Formula  Space group  Method  Result  expt.
ZnAlON  P41212  r2SCANh  calculated smallest direct gap 3.96 eV; density 5.62 g/cc; decomposition energy (negative if stable) 183 meV atom⁻¹  -
CoAl3O6  R3  HSE06 hybrid DFT  calculated smallest direct gap 4.82 eV  -
V2SiO5  Fddd  HSE06 hybrid DFT  calculated smallest direct gap 3.08 eV  -
Mg9Ni16O32  R3  r2SCAN+U  calculated smallest direct gap 0.78 eV  -
Pb4Cu2Se3S2  P-3m1  r2SCAN meta-GGA  calculated smallest direct gap 0.11 eV  -
Ga3B17N18  Amm2  HSE06 hybrid DFT  calculated smallest direct gap 3.42 eV; calculated band gap including spin-orbit coupling 3.36 eV; density 1.59 g/cc; decomposition energy (negative if stable) 154 meV atom⁻¹  -
LaTiS3  Pnma  HSE06 hybrid DFT  calculated smallest direct gap 1.25 eV  -
CuPt-ordered Ga2AsP  -  r2SCAN meta-GGA  calculated smallest direct gap 1.46 eV  GaP0.5As0.5 (alloy, F-43m): smallest direct gap 2.04 eV (polycrystal, 1e+17 carriers per cm³, 300 K, electroreflectance)